1. bare (-111) surface of the monoclinic polymorph of ZrO2, ordered monolayer of the phosphonic acid C10H6F17O3P (R-PO(OH)2 → RPO3H* + H*, R = 1H,1H,2H,2H-perfluorodecyl, H* on a surface anion), coverage 3.38 molecules nm⁻², 3 per surface cell: optB88-vdW on rev-vdW-DF2 geometries (remark: this kind of calculation missed its lab check; such changes were mostly too negative; protons moved, so the layer isn't quite the equation's product) change in work function after coating, taken as the vacuum-level step with band bending neglected 0.47 eV
2. polar orthorhombic (Pca21) HfO2 with Sn on 3.12% of the cation sites and uncompensated vacancies on 3.12% of the O sites, stress-free, one quasi-random Hf31SnO62 cell, uniform polarization reversal with oxygen crossing the cation planes, through Pbcm: LDA (remark: the same calculation in r2SCAN+rVV10 missed its lab check; real films switch at far lower fields) forward-switching intrinsic Ec, from the steepest gradient of the energy–polarization path 22.6 MV/cm, intrinsic switching field from the maximum slope of the energy path, backward 15.6 MV/cm
3. the gas-phase ion-pair formation e⁻ + AlH3(py) → AlH3⁻ + pyridine⁺ + e⁻, py: pyridine: r2SCAN-D4//ωB97X-D3(BJ) (remark: not checked against measurements) minimum energy thermochemically required for the reaction at 0 K 9.58 eV
4. COS adsorbed on the bare (0001) facet of Ru, coverage 0.99 per nm², reacted: split into CO (on Ru) and S (on Ru), 1 S-C bond opened: vdW-DF2 (remark: the same calculation in r2SCAN+rVV10 missed its lab check; other products may be lower) reactive adsorption energy relative to the gas-phase molecule (negative = exothermic) -3.30 eV
5. gaseous MnOBr2, name: dibromooxomanganese: ωB97X-D3(BJ) d(Mn–O) 1.553 Å, distance from central Mn to ligand Br 2.260 Å, angle subtended at Mn by two Br atoms 126 °, Br–Mn–O valence angle 117 °
6. an O vacancy in amorphous In-Ga-Zn oxide (In:Ga:Zn = 10:1:1), 177-atom sample no. 7, Fermi level at the conduction band minimum, against ½O2: DD-PBE0 (remark: a learned potential made the glass; not checked against measurements) minimum formation energy among the sites for charge +2 1.86 eV, minimum formation energy among the sites for charge 0 1.99 eV
7. cyclo[C(CH2CH3)(SiH3)CHCHCHCH]* → EtCp* + SiH3* on Si-terminated CoSi2(111): harmonic transition-state theory on RPBE//rev-vdW-DF2 (remark: the reactant is unbound in this method, so this means little) log10(k1/s⁻¹), forward step, T = 200 °C 3.8, log10(k1/s⁻¹), forward step, T = 300 °C 5.3, log10(k1/s⁻¹), forward step, T = 400 °C 6.3
8. the reactant complex of the gas-phase reaction MoO2Br2 + Si(NH2)4 → MoO2(NHSi(NH2)3)Br + HBr, singlet; second reactant: a molecular model of an amino group; surface modeled: silicon nitride: ωB97X-D3(BJ) r_H–Br (bond formed during the reaction) 2.86 Å, MBO(H–Br) for the bond formed during the reaction 0.00